Computed values

| formula | space group | case | theory | remark | result |
|---|---|---|---|---|---|
| Ba2SrGaO | P4/mmm, tetragonal | - | MACE-MPA-0 (machine-learned potential) | - | mean atomic volume 31 A^3/atom |
| InSe2 | P1, triclinic | - | hybrid DFT (HSE06) | - | theoretical minimum direct band gap 1.476 eV; isotropic shear modulus μ (Hill approximation) 7.59 GPa; polycrystalline Young's modulus (Hill) 18.93 GPa; ν_VRH 0.246; speed of sound (longitudinal, polycrystalline) 2.134 km s⁻¹; v_t (polycrystal) 1.238 km s⁻¹ |
| HfZrTi2O8 | Cm, monoclinic | -1.6% biaxial strain in the (001) plane | GLLB-SC | - | conduction-band effective mass 1.24 mₑ |
| NaLiInGaS4 | C2 | - | MACE-MPA-0 (machine-learned potential) | - | isotropic shear modulus μ (Hill approximation) 12.83 GPa; polycrystalline Young's modulus (Hill) 34.26 GPa; Γ-point frequency of the computational cell's topmost phonon branch 385.9 cm⁻¹; energy relative to the ordered I-4 structure 36.30 meV per atom; ν_VRH 0.335; speed of sound (longitudinal, polycrystalline) 4.193 km s⁻¹ |
| C6H5FN2 | P-1, triclinic | - | r2SCAN+D3(BJ) | - | theoretical energy gap 3.8 eV |
| Al2Ga2N3As | P3m1, trigonal | -3.6% uniaxial strain along [0001], other dimensions held | DFT (r2SCAN) | - | density of states within about 0.2 eV of the Fermi energy 0.069 states/eV per atom; energy relative to the unstrained structure 16.04 meV per atom; uniaxial tensile stress (negative in compression) -10.75 GPa |
| NiSe2 | P63/mmc, hexagonal | - | PBEsol+DMFT | - | max. long-lived d moment (PM state) 0.083 Bohr magnetons; largest instantaneous d-electron local moment 1.056 Bohr magnetons; quasiparticle mass renormalization 1.208 |
| Ta2MnPd9 | I4/mmm, tetragonal | +2.4% uniaxial strain along [100] | hybrid DFT (HSE06) | not the ground state | theoretical energy gap 0.0 eV |
| MgCdS2 | P4/mmm, tetragonal | at 3 GPa | hybrid DFT (HSE06) | - | mean atomic volume 18 A^3/atom |
| Y6As2Sb3Bi | C2/m, monoclinic | -0.5% biaxial strain in the (001) plane | DFT (r2SCAN) | - | cell length a 18.70 Å; b-axis length 4.286 Å; c 8.673 Å; mass density 6.167 g/cm3; average nearest-neighbor distance 2.976 Å; distance from arsenic to the closest atom in its first coordination shell 2.925 Å |
| TaP2BiO10 | Cm, monoclinic | at 8 GPa | DFT (r2SCAN) | - | mean atomic volume 11 A^3/atom |
| BaIn2O4 | I4/mmm, tetragonal | on the lattice of SrIn2O4 | r2SCAN+D3(BJ) | - | harmonic mean of the directional hole effective masses 1.372 mₑ; isotropic shear modulus μ (Hill approximation) 50.85 GPa; polycrystalline Young's modulus (Hill) 138.4 GPa; elastic constant C11 254.5 GPa; elastic constant C12 87.00 GPa |